Within HSE06-D3(BJ) on r2SCAN+rVV10 geometries, one CH₄ molecule on suspended graphene containing a single-ring six-atom hole (at its physisorption site) (remark: the molecule can also react with the sheet) is found to have a max. antiparallel local moment (PAW sphere, absolute value) of 0.58 μB and a maximum local moment magnitude, PAW-sphere integrated of 0.58 μB. Within HSE06-D3(BJ) on r2SCAN+rVV10 geometries, single O atom on free-standing graphene, V6 vacancy (one missing hexagon) (where the atom lands) is found to have a max. antiparallel local moment (PAW sphere, absolute value) of 0.57 μB and a maximum local moment magnitude, PAW-sphere integrated of 0.57 μB. one He atom on free-standing 1H-MoS₂ monolayer containing one O_S substitution in the upper S sublayer (saddle-point configuration for penetration) was studied in HSE06-D3(BJ) on r2SCAN+rVV10 geometries, where its max. antiparallel local moment (PAW sphere, absolute value) equals 0.76 μB, its maximum local moment magnitude, PAW-sphere integrated equals 0.78 μB and its calculated HOMO–LUMO gap at the Γ point in a periodic sheet of 81 atoms equals 1.51 eV.